Computed values

## Bi4Sb2Te5Se (space group P3m1)
PBE+D3(BJ) results
volume: 32.1 Å³/atom

## GaInZn4O7 (space group P6_3/mmc), under biaxial strain of -1.2% in the (0001) plane
PET-OMat-S (machine-learned potential) results
energy relative to the unstrained cell: 2.754 meV/atom
mean in-plane stress, positive in tension: -3.046 GPa

## InSc3Y2N6 (space group Cm)
r2SCAN results
remark: doubtful: it includes the strain energy of another functional's geometry
formation energy: -1.73 eV/atom

## Sr3BaSi4N8 (space group Cm)
PBEsol results
shortest distance from Sr to its first shell of neighbours: 2.589 Å
longest distance from Sr to its first shell of neighbours: 2.871 Å

## La2AsN2 (space group I4/mmm), under an applied pressure of 2 GPa
PBEsol results
volume: 20.2 Å³/atom

## t-zirconium dioxide, with the lattice vectors of SnO2
PBEsol results
calculated band gap: 4.18 eV
experiment: unstrained ZrO2 (tetragonal, P42/nmc): band gap 5.8 eV

## PtTiSi (space group F-43m), under uniaxial strain of -1% in the [001] direction
CHGNet 0.3.0 (machine-learned potential) results
energy relative to the unstrained cell: 0.001 meV/atom
uniaxial stress, positive in tension: -0.041 GPa

## Co4GaAlO7 (space group P63/mmc)
r2SCAN results
largest spin moment on one atom: 2.590 μB

## CuPt-ordered GaP0.5As0.5 (space group R3m), under biaxial strain of +2% in the (0001) plane
MACE-MPA-0 (machine-learned potential) results
remark: without LO-TO splitting
highest zone-center phonon frequency: 330 cm-1

## ordered AlP0.25As0.75 (space group R3m)
r2SCAN results
calculated band gap: 1.73 eV

## InCu2ScO4 (space group C2/m)
PBEsol results
formation energy: -1.76 eV/atom

## Sn2MoSe6 (space group C2/m)
rev-vdW-DF2 results
remark: not the ground state
density of states within about 0.2 eV of the Fermi level: 0.564 states/eV per atom
spin polarisation near the Fermi level: 21.31 %
largest spin moment on one atom: 0.468 μB

## Ba2N (dibarium nitride) (space group R-3m)
PBE+D3(BJ) results
density of states within about 0.2 eV of the Fermi level: 0.643 states/eV per atom
mean Fermi velocity: 2.777 10⁵ m/s

## VTiO4 (space group P-42_1m), under uniaxial strain of +3% in the [110] direction
PBEsol results
calculated band gap: 0.00 eV

## Ni3Sn-type lanthanum trialuminide
PBE results
density of states within about 0.2 eV of the Fermi level: 0.313 states/eV per atom

## Pd6GeSi2 (space group P-62m), +3% equibiaxial strain in (0001), other strain components zero
PBE results
density of states within about 0.2 eV of the Fermi level: 0.225 states/eV per atom